- Σ81 (778)[1-10] symmetric tilt grain boundary in bcc Ta: r2SCAN (remark: not checked against measurements; a lower structure may exist; may depend on the cell's size) W_sep (to plain, relaxed crystal faces) 4.60 J m-2
- the reaction CCHC(C)CH(C)O* → CCHC(C)CHO* + C* on Ru(10-11): harmonic transition-state theory on optB88-vdW//rev-vdW-DF2 (remark: the same calculation in rev-vdW-DF2 missed its lab check on barriers) log10 k_fwd (s⁻¹) at 200 °C 8.7, log10 k_fwd (s⁻¹) at 300 °C 9.5, log10 k_fwd (s⁻¹) at 400 °C 10.1, log10 kb (s⁻¹ per site, unit coverages) at 300 °C -0.8
- clean α-Al2O3(0001) surface, C atom (in C5HF6O2; bonded to 3 F and C; one of 2 alike) of reacted hexafluoroacetylacetone (enol) (split into C5HF6O2 (on Al) and H (on O)), θ = 0.73 nm⁻²: r2SCAN on r2SCAN+rVV10 geometries (remark: other products may be lower; less sure, as electrons probably drifted into a level that the hole pulls down) QTAIM charge of C in the presence of the core hole, including the hole's charge 0.92 e, number of electrons gained by the adsorbate on core-hole formation from Bader analysis, which overestimates the charge transfer 0.10
- reaction TaI* + H* → Ta* + HI* on N-terminated ε-TaN(10-11): harmonic transition-state theory on rev-vdW-DF2 (remark: this method missed its lab check on barriers; no saddle, and the path may rise further) common logarithm of the rate constant of the forward reaction in s⁻¹ per site, at 200 °C and unit coverages -22.4, common logarithm of the rate constant of the forward reaction in s⁻¹ per site, at 300 °C and unit coverages -16.0, common logarithm of the rate constant of the forward reaction in s⁻¹ per site, at 400 °C and unit coverages -11.5, log10 kb (s⁻¹ per site, unit coverages) at 300 °C 7.4
- Al,Ta-codoped polar orthorhombic ZrO2 (Pca2₁) with 12.5% Al and 12.5% Ta on the cation sites, zero external stress, one Zr24Al4Ta4O64 SQS supercell, one domain, index 1 for the long axis and 3 for the polar axis, pointing along P relative to fluorite: r2SCAN (remark: not checked against measurements) film piezoelectric modulus d33,f under substrate clamping, along c -6.30 pm/V
- α-quartz SiO2(0001) with 9.7 geminal silanols per nm², recoil ejection of OH from the surface, kick along the outward normal to the group OH as a whole, which has 1 O-Si bond to the surface and whose O lies 0.01 Å below the highest atom, 1.44 nm² cell at 0 K, one trajectory after a recoil of 8.136 eV: r2SCAN molecular dynamics vertical displacement of OH at 5.76 fs 0.54 angstrom, vertical displacement of OH at 12.32 fs 1.06 angstrom, vertical displacement of OH at 20.32 fs 1.57 angstrom, vertical displacement of OH at 29.32 fs 2.02 angstrom, vertical displacement of OH at 42.82 fs 2.54 angstrom, vertical displacement of OH at 57.82 fs 3.02 angstrom
- gas-phase dissociative ionization e⁻ + (CH2SiH2)2 → C2H7Si2⁺ (SMILES [CH]1[SiH2]C[SiH2]1) (rearranged) + H + 2 e⁻, parent molecule: 1,3-disilacyclobutane: B2GP-PLYP-D3(BJ)//ωB97X-D3(BJ) (remark: not checked against measurements) thermochemical threshold Eth(0 K) 10.59 eV
- the aqueous cleavage of the Si-O bond of Si(OH)2F-OSiH3 (a cluster model of SiO2) by HF, no further explicit waters, etchant at 1 mol/L, associative path: ωB97M-V/SMD//B3LYP-D4 (remark: this method missed its lab check; the change with temperature is unreliable) Gibbs free energy barrier at 80 °C (largest rise from the reactants or any preceding minimum) 101.4 kJ/mol, log10 of the per-bond transition state theory rate in s⁻¹ at 80 °C in 1 M etchant -2.1
- m-zirconium oxide, N_i defect, charge +3, C1 symmetry, local vibrational mode: the 3rd highest of 3: r2SCAN fraction of the mode's kinetic energy on one O atom 1.26 Å from the defect N atom 0.45, fraction of the mode's kinetic energy on one O atom 1.28 Å from the defect N atom 0.41, fraction of the mode's kinetic energy localized on the defect's N atom 0.12
- reaction Rh(acac)(cod)* → Rh(cyclo[CH2CH2CHCHCH2CHCHCH])(acac)* + H* on Rh(111) precovered with 10.2 H per nm², 1.57 nm² cell, acac: acetylacetonate, cod: 1,5-cyclooctadiene: optB88-vdW//rev-vdW-DF2 (remark: the same calculation in rev-vdW-DF2 missed its lab check on clean surfaces' barriers; any barrier to entering the layer is left out) energy of the activated complex relative to the reactant in the gas phase -1.37 eV
- amorphous oxide with a metal composition of In:Ga:Zn = 2:1:1, Ga atom (bonded to 4 O; 2.64 Å from the defect) at interstitial H (charge -1; as a hydroxyl; nearest metals In at 2.6 Å, In at 2.6 Å, Ga at 2.6 Å, In at 3.0 Å and In at 3.1 Å): HSE06 on r2SCAN geometries (remark: such values missed their lab check; a learned potential made the glass; it may ionize in a larger cell; metals trap two of the electrons, and in HSE06 such forms are almost never as stable as charge +1; includes a lasting rearrangement of the glass) NQCC C_Q for Ga-71 -11.7 MHz
- gaseous TeEtCl, name: chloro(ethyl)tellurium: binary-encounter-Bethe (BEB) theory on Hartree-Fock orbitals with an ωB97M-V threshold (remark: not checked against measurements) maximum total electron-impact ionization cross section 13.7 Å², E(σ_max) for electron-impact ionization 64 eV